First-principles data

Q: What does HSE give for ordered Ba0.375Sr0.625S (#38)?
A: The ΔE_f is -2.19 eV atom⁻¹.

Q: What does r²SCAN+D3(BJ) give for VTe2 (#160)?
A: The ΔE_f is -0.40 eV atom⁻¹.